{"compound": "O3-NaScO2", "system": "-1% (0001) biaxial strain", "method": "PBEsol", "conduction-band effective mass [m₀]": 1.07}
{"compound": "wurtzite AlN", "space_group": "P63mc", "system": "+1% uniaxial strain along [11-20]", "method": "PBE+D3(BJ)", "conduction-band effective mass [m₀]": 0.30}
{"compound": "cubic BP", "system": "-1.2% (001) biaxial strain", "method": "WC", "conduction-band effective mass [m₀]": 0.30, "experiment": "unstrained BP (zincblende, F-43m): electron mass 0.67 m_e (300 K)"}
{"compound": "half-Heusler TiCoSb", "space_group": "F-43m", "system": "+2.4% biaxial strain in the (001) plane, other dimensions held", "method": "LDA", "remark": "doubtful", "conduction-band effective mass [m₀]": 2.34}
{"compound": "oldhamite (CaS)", "system": "at p = 4 GPa", "method": "PW91", "conduction-band effective mass [m₀]": 0.39}
{"compound": "B3N2P", "space_group": "I-4m2", "method": "PBEsol", "conduction-band effective mass [m₀]": 0.41}
{"compound": "KH", "space_group": "Fm-3m", "method": "LDA", "conduction-band effective mass [m₀]": 0.48}
{"compound": "Cs3RbH4", "space_group": "Pm-3m", "method": "PBEsol", "conduction-band effective mass [m₀]": 0.47}
{"compound": "NaNCO", "space_group": "R3m", "system": "-1.5% biaxial strain in the (0001) plane", "method": "r2SCAN", "conduction-band effective mass [m₀]": 0.62}
{"compound": "cubic perovskite CsCdF3", "system": "+2% (001) biaxial strain", "method": "r2SCAN", "conduction-band effective mass [m₀]": 0.42}
{"compound": "zincblende BN", "system": "-2% (110) biaxial strain", "method": "GLLB-SC", "conduction-band effective mass [m₀]": 0.39}
{"compound": "NaNbN2", "space_group": "R-3m", "method": "LDA", "conduction-band effective mass [m₀]": 0.57}